tetragonal Ir<sub>2</sub>PtNiAl<sub>4</sub> in P4mm, No. 99 | MACE-MPA-0 (machine-learned potential) | ΔE<sub>f</sub>: -0.87 eV atom⁻¹
trigonal GaSiO<sub>3</sub> in P-31m, No. 162, (10-10) surface, 8.1 Å film | MS-B86bl (remark: doubtful: it includes the strain energy of another functional's geometry) | surface energy: 1.08 J m⁻²
rhombohedral KUF<sub>6</sub> in R-3, No. 148, (11-20) surface, 11.5 Å film | PBEsol+SOC | largest on-site spin moment: 0.830 μ_B | magnitude of the largest atomic orbital magnetic moment: 0.899 μ_B
monoclinic LaN<sub>2</sub> in C2/c, No. 15 | MACE-MPA-0 (machine-learned potential) | softest optical mode frequency at q = 0 (negative if unstable): 77.44 cm-1
CdZn3S3Se in Cm, (010) surface, 7.8 Å film | r2SCAN | ionization potential: 6.35 eV
rhombohedral CdZn<sub>6</sub>S<sub>7</sub> in R3m, No. 160, neutral interstitial H atom, 42-atom cell | PBEsol (remark: doubtful: the moment doesn't fit the electron count, so bands are partly filled on this k-mesh) | net spin magnetization integrated over the cell: 0.875 μ_B | largest on-site spin moment: 0.133 μ_B
trigonal LaVN<sub>2</sub> in P3<sub>1</sub>21, No. 152, (10-10) surface, 16.0 Å film | r2SCAN | electronic density of states near the Fermi level (within about 0.2 eV): 0.398 states/eV per atom | spin polarization P close to the Fermi level: 35.17 % | largest on-site spin moment: 1.342 μ_B
PdPtSn4 in P4/mmm | LAK (remark: doubtful: it includes the strain energy of another functional's geometry) | mixing enthalpy with respect to Fm-3m PtSn<sub>2</sub> and Fm-3m PdSn<sub>2</sub>: 7.538 meV per atom
rhombohedral Mn<sub>2</sub>FeTaO<sub>6</sub> in R3, No. 146 | r²SCAN0 | calculated widest DOS gap near the Fermi level E<sub>F</sub>: 3.784 eV | calculated energy gap between occupied and unoccupied states: 3.784 eV | largest on-site spin moment: 4.389 μ_B
InGa3PAs3 in Pmm2, Pb substituting for Ga (next to 3 As and 1 P), 1 in 12 | PBEsol | calculated energy gap between occupied and unoccupied states: 0.000 eV
ilmenite-type CuVO3 in R-3, Ti substituting for Cu, 1 in 8 | DD-RSH-CAM (remark: doubtful: the cells may be in different spin or electronic states, so their differences needn't come from the stated change) | calculated widest DOS gap near the Fermi level E<sub>F</sub>: 1.444 eV | calculated energy gap between occupied and unoccupied states: 1.444 eV
rhombohedral ScZrN<sub>2</sub> in R-3m, No. 166, (11-20) surface, 9.6 Å film | PBEsol (remark: doubtful) | electronic density of states near the Fermi level (within about 0.2 eV): 0.409 states/eV per atom
cubic TiRh<sub>3</sub> in Pm-3m, No. 221, (111) surface, 13.2 Å film | LDA | work function Φ: 5.03 eV
cubic AlP, Cl dopant on a P site, 1 in 27 | HSE06 | calculated energy gap between occupied and unoccupied states: 0.239 eV
orthorhombic Ga<sub>2</sub>Al<sub>3</sub>As<sub>4</sub>Sb in Imm2, No. 44, (010) surface, 6.1 Å film | HSE06 | ionization potential: 5.24 eV
monoclinic Co<sub>4</sub>Ni<sub>2</sub>Pt<sub>3</sub>Cu in Cm, No. 8 | EAM (force field) | atomic volume: 11.9 Å3/atom